{"formula": "KTl3Br4", "sg": "Pm-3m", "xc": "an optimally tuned hybrid (PBE-based)", "tuned fraction of short-range exact exchange [%]": 43.7, "second central moment of the Wannier function used in the tuning procedure [Å²]": 3.58}
{"formula": "Cs4BiBr3", "sg": "C2/m", "xc": "an optimally tuned hybrid (PBE-based)", "tuned fraction of short-range exact exchange [%]": 23.3, "second central moment of the Wannier function used in the tuning procedure [Å²]": 4.63}
{"formula": "vacancy-ordered double perovskite rubidium hexabromostannate(IV)", "xc": "an optimally tuned hybrid (PBE-based)", "tuned fraction of short-range exact exchange [%]": 41.2, "second central moment of the Wannier function used in the tuning procedure [Å²]": 2.64}
{"formula": "NaNbO2F2", "sg": "P21/c", "xc": "an optimally tuned hybrid (PBE-based)", "tuned fraction of short-range exact exchange [%]": 23.1, "second central moment of the Wannier function used in the tuning procedure [Å²]": 1.12}
{"formula": "Ba2HfSnO6", "sg": "Fm-3m", "xc": "an optimally tuned hybrid (PBE-based)", "tuned fraction of short-range exact exchange [%]": 25.0, "second central moment of the Wannier function used in the tuning procedure [Å²]": 1.41}
{"formula": "Cs3V2O5F4", "sg": "P1", "xc": "an optimally tuned hybrid (PBE-based)", "tuned fraction of short-range exact exchange [%]": 32.5, "second central moment of the Wannier function used in the tuning procedure [Å²]": 2.14}
{"formula": "CsKAu2S4", "sg": "P4/mnc", "xc": "an optimally tuned hybrid (PBE-based)", "tuned fraction of short-range exact exchange [%]": 24.3, "second central moment of the Wannier function used in the tuning procedure [Å²]": 2.42}
{"formula": "YAgTe2", "sg": "R-3m", "xc": "an optimally tuned hybrid (PBE-based)", "tuned fraction of short-range exact exchange [%]": 29.8, "second central moment of the Wannier function used in the tuning procedure [Å²]": 3.29}
{"formula": "chalcopyrite LiGaTe2", "sg": "I-42d", "xc": "an optimally tuned hybrid (PBE-based)", "tuned fraction of short-range exact exchange [%]": 35.2, "second central moment of the Wannier function used in the tuning procedure [Å²]": 2.89}
{"formula": "Cs2HfF6 (caesium hexafluorohafnate)", "sg": "Fm-3m", "xc": "an optimally tuned hybrid (PBE-based)", "tuned fraction of short-range exact exchange [%]": 43.4, "second central moment of the Wannier function used in the tuning procedure [Å²]": 1.07}
{"formula": "Li2Ba2TeO6", "sg": "R-3m", "xc": "an optimally tuned hybrid (PBE-based)", "tuned fraction of short-range exact exchange [%]": 26.4, "second central moment of the Wannier function used in the tuning procedure [Å²]": 1.60}
{"formula": "LuOCl (lutetium oxide chloride)", "sg": "P4/nmm", "xc": "an optimally tuned hybrid (PBE-based)", "tuned fraction of short-range exact exchange [%]": 40.0, "second central moment of the Wannier function used in the tuning procedure [Å²]": 1.46}